DFT results

a-Al2O3 functionalized with OH at 7.2 groups/nm², surface Al atom (bonded to 4 O, and to F of the adsorbate; 1.5 Å below the adsorbate-free surface's top heavy atom) beside reacted ClF3 (split into ClFO (with O from the slab, with no bond to the surface) and 2 × F (on Al)), coverage 0.90 per nm² by HSE06 ΔSCF on r2SCAN+rVV10 geometries (remark: its lab check passed, but had no case like this; one small patch, and a learned potential made the glass; the surface is metastable, as it has a lower form; other products may be lower) -> binding energy offset of the aluminum 2p3/2 photoemission peak from the substrate's own peak 0.71 eV